First-principles data

1. bare Ta(110), Cl atom (in BCl; bonded to B) of reacted BCl3 (split into BCl (on Ta) and 2 × Cl (on Ta)), coverage 0.81 per nm²: r2SCAN+rVV10 (remark: other products may be lower) chlorine–boron bond length 1.77 angstrom, height relative to the topmost heavy atom of the surface before adsorption 3.3 angstrom